Compound  Symmetry  Functional  Cell volume per atom [Å^3/atom]
rhombohedral NbSe$_{2}$H  R3m  PET-MAD-S 1.6+D3(BJ) (machine-learned potential)  17